Computed values

compound	space group	system	theory	remark	result
α-Al2O3	R-3c	Ga on Al's site, charge -1, spin 1/2, about C3 symmetry	HSE	this charge is never the stable one	net spin on all the Al atoms 0.03 electrons; net spin on all the Ga atoms 0.44 electrons; net spin on all the O atoms 0.53 electrons
wurtzite AlN	P63mc	interstitial N, charge -2, spin 1/2, about Cs symmetry	r2SCAN on HSE06 geometries	this charge is never the stable one	net spin on all the Al atoms 0.07 electrons; net spin on all the N atoms 0.93 electrons